{"formula": "Lu₄SnC₂Bi", "sg": "P-6m2, No. 187", "xc": "HSEsol", "elastic constant C33 [GPa]": 181.6, "elastic constant C44 [GPa]": 55.06, "Poisson's ratio (Hill average)": 0.244, "longitudinal speed of sound in a polycrystal [km/s]": 4.030, "transverse speed of sound in a polycrystal [km/s]": 2.346, "elastic Debye temperature [K]": 283.5}
{"formula": "Mg3Y3ZnSi2", "sg": "P-62m", "xc": "PBEsol", "elastic constant C33 [GPa]": 121.3, "elastic constant C44 [GPa]": 74.07, "Poisson's ratio (Hill average)": 0.199, "longitudinal speed of sound in a polycrystal [km/s]": 5.969, "transverse speed of sound in a polycrystal [km/s]": 3.659, "elastic Debye temperature [K]": 436.1}
{"formula": "K₂AsF₅", "sg": "I4mm, No. 107", "xc": "PBEsol", "elastic constant C33 [GPa]": 33.15, "elastic constant C44 [GPa]": 5.71, "longitudinal speed of sound in a polycrystal [km/s]": 3.196, "transverse speed of sound in a polycrystal [km/s]": 1.610, "elastic Debye temperature [K]": 208.9}
{"formula": "CaRhNiSi₂", "sg": "I-4m2, No. 119", "xc": "HSE06", "elastic constant C33 [GPa]": 194.0, "elastic constant C44 [GPa]": 83.30, "Poisson's ratio (Hill average)": 0.275, "longitudinal speed of sound in a polycrystal [km/s]": 6.195, "transverse speed of sound in a polycrystal [km/s]": 3.453, "elastic Debye temperature [K]": 456.7}
{"formula": "NbNi₆Ga", "sg": "P-6m2, No. 187", "xc": "PBEsol", "elastic constant C33 [GPa]": 390.1, "elastic constant C44 [GPa]": 60.50, "Poisson's ratio (Hill average)": 0.333, "longitudinal speed of sound in a polycrystal [km/s]": 5.959, "transverse speed of sound in a polycrystal [km/s]": 2.985, "elastic Debye temperature [K]": 442.2}
{"formula": "TaSi₅Mo₂Ru₄", "sg": "I4/mmm, No. 139", "xc": "PBEsol", "elastic constant C33 [GPa]": 408.0, "elastic constant C44 [GPa]": 87.72, "Poisson's ratio (Hill average)": 0.344, "longitudinal speed of sound in a polycrystal [km/s]": 6.337, "transverse speed of sound in a polycrystal [km/s]": 3.094, "elastic Debye temperature [K]": 436.5}
{"formula": "LaAu2GeSi", "sg": "I4mm", "xc": "HISS", "elastic constant C33 [GPa]": 182.5, "elastic constant C44 [GPa]": 73.62, "Poisson's ratio (Hill average)": 0.281, "longitudinal speed of sound in a polycrystal [km/s]": 4.245, "transverse speed of sound in a polycrystal [km/s]": 2.341, "elastic Debye temperature [K]": 286.2}
{"formula": "GdCuO₂", "sg": "P6₃/mmc, No. 194", "xc": "PBEsol", "elastic constant C33 [GPa]": 264.1, "elastic constant C44 [GPa]": 11.87, "largest spin moment on one atom [μB]": 6.843, "Poisson's ratio (Hill average)": 0.383}
{"formula": "YCu₃P", "sg": "I4mm, No. 107", "xc": "PBEsol", "elastic constant C33 [GPa]": 166.9, "elastic constant C44 [GPa]": 64.90, "Drude plasma energy (mean over directions) [eV]": 5.022, "Drude plasma energy (in the basal plane) [eV]": 4.493, "Drude plasma energy (along c) [eV]": 5.941, "resistivity times mean free path, ρλ (mean over directions) [10⁻¹⁶ Ω m²]": 12.50}
{"formula": "WPtCd", "sg": "P4/nmm, No. 129", "xc": "PBEsol", "elastic constant C33 [GPa]": 216.9, "elastic constant C44 [GPa]": 20.74, "Poisson's ratio (Hill average)": 0.367, "longitudinal speed of sound in a polycrystal [km/s]": 3.768, "transverse speed of sound in a polycrystal [km/s]": 1.729, "elastic Debye temperature [K]": 227.6}
{"formula": "Nb₂AuC", "sg": "P6₃/mmc, No. 194", "xc": "HSE06", "elastic constant C33 [GPa]": 324.0, "elastic constant C44 [GPa]": 70.34, "Poisson's ratio (Hill average)": 0.326, "longitudinal speed of sound in a polycrystal [km/s]": 5.373, "transverse speed of sound in a polycrystal [km/s]": 2.733, "elastic Debye temperature [K]": 371.4}
{"formula": "Hf₂Au₃Li", "sg": "P4mm, No. 99", "xc": "PBEsol", "elastic constant C33 [GPa]": 240.8, "elastic constant C44 [GPa]": 39.22, "Drude plasma energy (mean over directions) [eV]": 2.895, "Drude plasma energy (in the basal plane) [eV]": 3.253, "Drude plasma energy (along c) [eV]": 1.993, "resistivity times mean free path, ρλ (mean over directions) [10⁻¹⁶ Ω m²]": 25.44}
{"formula": "Ti₄TaC₄", "sg": "I4/m, No. 87", "xc": "PBEsol", "elastic constant C33 [GPa]": 489.4, "elastic constant C44 [GPa]": 135.8, "Poisson's ratio (Hill average)": 0.216, "longitudinal speed of sound in a polycrystal [km/s]": 8.053, "transverse speed of sound in a polycrystal [km/s]": 4.849, "elastic Debye temperature [K]": 713.9}
{"formula": "BaPt3P", "sg": "P4mm", "xc": "PBEsol", "elastic constant C33 [GPa]": 215.2, "elastic constant C44 [GPa]": 63.01, "Drude plasma energy (mean over directions) [eV]": 4.056, "Drude plasma energy (in the basal plane) [eV]": 3.541, "Drude plasma energy (along c) [eV]": 4.926, "resistivity times mean free path, ρλ (mean over directions) [10⁻¹⁶ Ω m²]": 15.08}
{"formula": "Cs₂CaMgAs₂", "sg": "P-4m2, No. 115", "xc": "PBEsol", "elastic constant C33 [GPa]": 30.93, "elastic constant C44 [GPa]": 9.74, "Poisson's ratio (Hill average)": 0.244, "longitudinal speed of sound in a polycrystal [km/s]": 3.184, "transverse speed of sound in a polycrystal [km/s]": 1.852, "elastic Debye temperature [K]": 191.3}
{"formula": "RbKCu2Se2", "sg": "P-3m1", "xc": "PBEsol", "elastic constant C33 [GPa]": 48.81, "elastic constant C44 [GPa]": 17.24, "Poisson's ratio (Hill average)": 0.245, "longitudinal speed of sound in a polycrystal [km/s]": 3.949, "transverse speed of sound in a polycrystal [km/s]": 2.295, "elastic Debye temperature [K]": 261.0}